Calculated properties

1. NaBe2Zn2P3 (space group C2/m): PBEsol average volume per atom 16.3 Å^3/atom
2. LaYNb₂O₈ (space group I-4): PBEsol average volume per atom 13.0 Å^3/atom
3. Cu₄GaTe₅ (space group R3m): r²SCAN average volume per atom 25.9 Å^3/atom
4. BaGeN₂ (space group I-42d): MACE-MPA-0 (machine-learned potential) average volume per atom 16.0 Å^3/atom
5. TiVRhGa (space group F-43m): MACE-MPA-0 (machine-learned potential) average volume per atom 14.2 Å^3/atom
6. NbAu₂Zn₃ (space group P4/mmm): PET-OMat-S (machine-learned potential) average volume per atom 16.2 Å^3/atom
7. Zr5TaRu8Al2 (space group P2/m): PET-OMat-S (machine-learned potential) average volume per atom 16.3 Å^3/atom
8. Ni₃AuInBi (space group P3m1): r²SCAN average volume per atom 15.6 Å^3/atom
9. ordered MoAs₀.₂₅P₀.₇₅ (space group Pm): r²SCAN average volume per atom 15.0 Å^3/atom
10. La6InSn2 (space group P-62m): PET-OMat-S (machine-learned potential) average volume per atom 34.0 Å^3/atom
11. Ca3Cu3P2Sb (space group P-62m): PET-OMAD-S (machine-learned potential) average volume per atom 18.2 Å^3/atom
12. Hf₃Pt₂NiAl₃ (space group P-62m): r²SCAN average volume per atom 16.8 Å^3/atom
13. AlGeS₃ (space group P-31m): rev-vdW-DF2 average volume per atom 20.3 Å^3/atom
14. Nb4Ru4C3N (space group I4mm): r²SCAN average volume per atom 12.2 Å^3/atom
15. Sc₂Pd₄Zn₃ (space group C2/m): PET-OMat-S (machine-learned potential) average volume per atom 16.0 Å^3/atom
16. MnPt₅ (space group C2/m): PBEsol (remark: not the ground state) average volume per atom 14.7 Å^3/atom
17. V2Rh2In (space group I4/mmm): HISS average volume per atom 14.4 Å^3/atom
18. Y₃Rh₂Zn₃ (space group P-62m): PET-OMAD-S (machine-learned potential) average volume per atom 19.7 Å^3/atom
19. Ti₄Nb₃MoFe₄ (space group P2/m): r²SCAN average volume per atom 15.0 Å^3/atom
20. CaZnGe (space group P6₃/mmc): SevenNet-0 (machine-learned potential) average volume per atom 22.1 Å^3/atom
21. CrRh₂Co (space group I4/mmm): PBEsol (remark: doubtful) average volume per atom 12.3 Å^3/atom
22. Hf₃ZrNi₂Ge₂Si₂ (space group Cm): r²SCAN average volume per atom 15.9 Å^3/atom
23. ZrTa₂NbN₄ (space group P-6m2): SevenNet-l3i5 (machine-learned potential) average volume per atom 11.1 Å^3/atom
24. Mn6GeSi (space group Pm-3): PBEsol average volume per atom 10.9 Å^3/atom